Calculated properties

Calculations on AgClCs2 [P4/mmm] with evGW0@r2SCAN yield a calculated band gap E_g of 2.11 eV.
With r2SCAN0, we obtain for AsBr6CsLi2 [R-3] a calculated band gap E_g of 4.79 eV.